| Crystal | Symmetry | Method | Bulk modulus K [GPa] |
|---|---|---|---|
| Fe3Co4Ni | Amm2 | EAM (force field) | 159 |
| YLu3Hf8Zr4 | P-6m2, no. 187 | MACE-MPA-0 (machine-learned potential) | 78 |